With DFT-r2SCAN, we obtain for Al5Sc4Ca in No. 123 a mean Bader charge (Ca) of 1.22 e, a mean Bader charge (Sc) of 1.29 e and a mean Bader charge (Al) of -1.28 e.